{"compound": "HfZrSn2Se8 (hafnium zirconium tin selenide)", "system": "2D slab, ε = +2.4% along the shortest lattice translation, zero transverse strain", "method": "DFT (LDA)", "vacuum work function [eV]": 6.06}
{"compound": "MoReS4 (molybdenum rhenium sulfide)", "system": "2D slab", "method": "DFT-PBE", "vacuum work function [eV]": 4.46}
{"compound": "TaS2 (tantalum sulfide)", "system": "2D slab", "method": "DFT-PBE", "vacuum work function [eV]": 5.02}
{"compound": "NbWMoS6", "system": "sheet", "method": "DFT-PBE", "vacuum work function [eV]": 5.83}
{"compound": "FeS", "system": "sheet", "method": "DFT-PBEsol", "vacuum work function [eV]": 4.88}
{"compound": "WMoO6 (tungsten molybdenum oxide)", "system": "2D slab", "method": "DFT-PBE", "remark": "doubtful", "vacuum work function [eV]": 8.43}
{"compound": "CoCl2 (cobalt chloride)", "system": "2D slab", "method": "DFT-PBEsol", "vacuum work function [eV]": 5.87}
{"compound": "AsBrV", "system": "2D slab, +2% equibiaxial in-plane strain", "method": "DFT-PBEsol", "remark": "doubtful", "vacuum work function [eV]": 4.17}
{"compound": "VSnS4 (vanadium tin sulfide)", "system": "2D slab", "method": "DFT-r2SCAN", "vacuum work function [eV]": 6.25}
{"compound": "HfS2Se2Sn", "system": "2D slab", "method": "DFT-r2SCAN", "vacuum work function [eV]": 6.16}
{"compound": "NbWS4 (niobium tungsten sulfide)", "system": "2D slab, +2.4% equibiaxial in-plane strain", "method": "AM05", "vacuum work function [eV]": 6.01}
{"compound": "FeZrPTe2", "system": "sheet", "method": "DFT (LDA)", "remark": "doubtful", "vacuum work function [eV]": 4.89}
{"compound": "ReSeTe", "system": "2D slab", "method": "DFT-PBE", "remark": "doubtful", "vacuum work function [eV]": 3.54}
{"compound": "WReS4 (tungsten rhenium sulfide)", "system": "2D slab", "method": "PW91", "vacuum work function [eV]": 4.35}
{"compound": "TiSe2 (titanium selenide)", "system": "2D slab", "method": "DFT-PBE", "vacuum work function [eV]": 5.35}
{"compound": "Hf3TaS3Se5", "system": "sheet", "method": "DFT-r2SCAN", "vacuum work function [eV]": 5.07}
{"compound": "TiMoS4 (titanium molybdenum sulfide)", "system": "2D slab", "method": "DFT (LDA)", "vacuum work function [eV]": 6.32}
{"compound": "InCr2FeO4Br4", "system": "sheet", "method": "DFT-PBE", "remark": "not the ground state", "vacuum work function [eV]": 5.66}
{"compound": "ZrSnTe4", "system": "sheet", "method": "revPBE", "vacuum work function [eV]": 5.23}
{"compound": "SiTeZr", "system": "2D slab", "method": "DFT-r2SCAN", "vacuum work function [eV]": 4.83}
{"compound": "AsNbSe4", "system": "2D slab, constrained to the AsNbS4 lattice", "method": "RPBE+SOC", "remark": "doubtful", "vacuum work function [eV]": 4.90}
{"compound": "MoSSe", "system": "2D slab", "method": "DFT-r2SCAN", "remark": "doubtful", "vacuum work function [eV]": 4.54}
{"compound": "InNbS3 (indium niobium sulfide)", "system": "2D slab, +1.5% equibiaxial in-plane strain", "method": "DFT-PBE", "remark": "doubtful", "vacuum work function [eV]": 4.23}
{"compound": "WReSe4 (tungsten rhenium selenide)", "system": "2D slab, +3.6% equibiaxial in-plane strain", "method": "r2SCAN+rVV10", "vacuum work function [eV]": 5.09}
{"compound": "CuSnO2 (copper tin oxide)", "system": "2D slab, uniaxial ΔL/L_0 = -0.8% along the in-plane direction orthogonal to a shortest lattice vector", "method": "optB86b-vdW", "remark": "doubtful", "vacuum work function [eV]": 5.39}
{"compound": "AgGaSSe", "system": "sheet", "method": "DFT-HSE06", "remark": "doubtful: this k-mesh is coarse for a metal", "vacuum work function [eV]": 5.59}
{"compound": "SrZrTe6 (strontium zirconium telluride)", "system": "2D slab", "method": "DFT-PBE", "remark": "doubtful", "vacuum work function [eV]": 4.34}
{"compound": "TiVO4", "system": "sheet, +1.5% uniaxial strain in its plane, at right angles to a shortest lattice vector", "method": "DFT-PBEsol", "vacuum work function [eV]": 6.25}
{"compound": "IPW", "system": "2D slab", "method": "DFT-PBE", "remark": "doubtful", "vacuum work function [eV]": 3.09}
{"compound": "SSeTe6V4", "system": "2D slab", "method": "r2SCAN+D3(BJ)", "remark": "doubtful", "vacuum work function [eV]": 5.01}
{"compound": "WHfTe4", "system": "sheet", "method": "DFT-PBE", "vacuum work function [eV]": 5.02}
{"compound": "ReMoTe4 (rhenium molybdenum telluride)", "system": "2D slab", "method": "DFT-PBEsol", "vacuum work function [eV]": 4.35}